Calculated properties

Formula & Symmetry & System & Theory & Remark & Result \\
\hline
cubic Laves phase Mo2Zr & - & Nb dopant on a Mo site, 25% Nb & PBEsol & - & density of states N(E) averaged over approximately E_F ± 0.4 eV 0.763 states/eV per atom \\
Co2Rh & P3m1 & Ni dopant on a Rh site (site 2 of 4), 25% Ni & PBEsol & - & a 2.554 Å; c 24.21 Å; mean dopant-site bond length (CN = 12) 2.534 Å; change in cell volume per atom -2.223 % \\
YSe & I4/mmm & under -2.4% of biaxial strain in the (001) plane & PBEsol & - & density of states N(E) averaged over approximately E_F ± 0.4 eV 0.473 states/eV per atom \\
PtGe2 & - & slab model of the (100) surface, about 12 Å thick & PBE & - & density of states N(E) averaged over approximately E_F ± 0.2 eV 0.506 states/eV per atom \\
VTiO4 & Pc & (010) face, 13.7 Å film & MACE-MPA-0 (machine-learned potential) & - & surface energy γ 0.6 J m⁻² \\
ilmenite TiCdO3 & R-3 & (10-11) face, 4.3 Å film & MACE-MPA-0+D3(BJ) (machine-learned potential) & - & surface energy γ 1.2 J m⁻² \\
antiferrodistortive TiSrO3 & - & neutral Sr vacancy defect, 40-atom cell, from the pure elements & MACE-MPA-0 (machine-learned potential) & - & defect formation energy 7.7 eV \\
Hf2CN & Pm & - & r2SCAN & - & density of states N(E) averaged over approximately E_F ± 0.4 eV 0.208 states/eV per atom \\
D022 Al3Ti & I4/mmm & (100) face, 9.6 Å film & LDA & - & density of states N(E) averaged over approximately E_F ± 0.2 eV 0.726 states/eV per atom \\
Ga2AlInO6 & R3 & - & PBE & - & formation energy -2.0 eV/atom \\
Rh2CoNiAl4 & P4/mmm & neutral Al vacancy, 32-atom cell & PBEsol & - & density of states N(E) averaged over approximately E_F ± 0.4 eV 0.401 states/eV per atom; maximum site-projected spin moment 0.000 μB \\
ZnNi3O4 & Pm-3m & - & PET-OMat-S (machine-learned potential) & not the ground state & average volume per atom 10 Å^3/atom \\